Calculated properties

decomposition of the NO adsorbate to N and O adatoms on tungsten (110); harmonic transition-state theory on rev-vdW-DF2 (remark: this method missed its lab check on barriers; the saddle has no imaginary mode on a rigid slab; the saddle is mainly another motion than the bond's breaking); log10 of the forward rate constant in s⁻¹ (200 °C) 12.6; log10 of the forward rate constant in s⁻¹ (300 °C) 12.6; log10 of the forward rate constant in s⁻¹ (400 °C) 12.6; log10 of the backward rate constant in s⁻¹ (300 °C, per site at unit coverages) -17.2
oxygen vacancy with 2 incorporated fluorine atoms near the interface of amorphous HfO$_2$ on amorphous InGa$_3$Zn$_2$O$_8$, 5.8 Å into the amorphous HfO2 from interface 1; DFT-HSE06 (remark: one site in one model; a lower structure may be missing; not checked against measurements); passivation reaction energy (negative if exothermic) exchanging atoms with F2 molecules (Fermi level at mid-gap of amorphous InGa3Zn2O8) -4.52 eV; passivation reaction energy (negative if exothermic) from 2 HF, releasing H2 (Fermi level at mid-gap of amorphous InGa3Zn2O8) 1.29 eV
fifth transition state in the aqueous cleavage of the Si-N bond of Si(NHSiH3)(NH2)2-NHSiH3 (a cluster model of silicon nitride) by water (helped by H3PO4), 3 further explicit waters, etchant at 1 mol/L, associative path; at this point: H transfer; B3LYP-D4/C-PCM; Si-N distance (bond to the leaving group) 1.963 Å; magnitude of the imaginary frequency 960 cm-1
amorphous phase of In-Ga-Zn-O with 5:1:6 cation stoichiometry, In atom (bonded to 4 O and 1 H; to 4 O without the defect; 2.03 Å from the defect) at interstitial H (charge -1; as H on metal; nearest metals Zn at 1.7 Å, In at 2.0 Å, In at 2.6 Å, Zn at 3.0 Å and Ga at 3.1 Å); HSE06 on r²SCAN geometries (remark: such values missed their lab check, which had only other elements; a learned potential made the glass; usually not the lowest form at this charge); quadrupole coupling C_Q of ¹¹⁵In -414 MHz
product complex of the gas-phase reaction Mo(N(CH3)2)4 + HOSiH2OSiH2OH → Mo(OSiH2OSiH2OH)(N(CH3)2)3 + HN(CH3)2, singlet; second reactant: a molecular model of a pair of neighbouring silanols; surface modeled: silica; PBE0-D3(BJ)//ωB97X-D3(BJ) (remark: not checked against measurements); enthalpy at 298 K relative to the separated reactants -88.9 kJ/mol
the reaction NH3* → NH2* + H* on Si-terminated IrSi(011) (axes b < a < c); r²SCAN+rVV10//rev-vdW-DF2 (remark: not checked against measurements); reaction energy (each species adsorbed separately) -0.11 eV
oxygen-doped wurtzite Ga$_{0.75}$Sc$_{0.25}$N (6.25% of the anion sites) with 2.08% compensating cation vacancies, stress-free, one quasi-random Ga35Sc12N45O3 cell, lowest unconstrained path found for polarization reversal in 48 formula units; HSE06 on r²SCAN+rVV10 geometries (remark: not checked against measurements); switching barrier 85.8 meV per formula unit
tBuNH2 adsorbed on Si(100)-(2×1), with one OH and one H on each dimer, and every OH on the same side of the row, coverage 0.85 per nm², intact; HSE06-D3//r²SCAN+rVV10 (remark: not checked against measurements); adsorption energy (negative if bound) -0.93 eV
gaseous CoClBr2, name: dibromochlorocobalt; binary-encounter-Bethe (BEB) theory on Hartree-Fock orbitals with an ωB97M-V threshold (remark: not checked against measurements; Hartree-Fock's electronic state may differ from DFT's); electron-impact ionization rate coefficient (Maxwellian electrons, kT = 2 eV) 2.3e-16 m³/s; electron-impact ionization rate coefficient (Maxwellian electrons, kT = 3 eV) 2.3e-15 m³/s; electron-impact ionization rate coefficient (Maxwellian electrons, kT = 5 eV) 1.7e-14 m³/s; electron-impact ionization rate coefficient (Maxwellian electrons, kT = 10 eV) 9.1e-14 m³/s
amorphous InGaZnO4 of low density (5.24 g/cm³), O atom (bonded to 2 Ga and 1 Zn at 1.83 to 2.06 Å), defect-free, quenched sample 4; LAK on r²SCAN geometries (remark: such values missed their lab check; a learned potential made the glass); quadrupole coupling C_Q of ¹⁷O 4.14 MHz
SiMeCl3 adsorbed on bare Rh(111), coverage 1.01 per nm², intact; r²SCAN+rVV10 (remark: at best metastable, as a reacted form is lower in r2SCAN+rVV10); deformation energy of the surface 0.05 eV; deformation energy of the adsorbate 0.03 eV; interaction energy of the deformed adsorbate and surface -0.92 eV; nonlocal dispersion term of the adsorption energy -0.54 eV
bare Ru(0001) surface, reaction CoCp(CO)2 → Co(C5H5)(CO)* + CO* (CoCp(CO)2 = dicarbonyl(cyclopentadienyl)cobalt), 1.01 nm² cell, gas at 10 Pa; transition-state theory on rev-vdW-DF2//r²SCAN+rVV10 (remark: this method missed its lab check on sticking probabilities; an upper limit; no saddle was found); log10 of the reaction probability per collision (250 °C) 0.0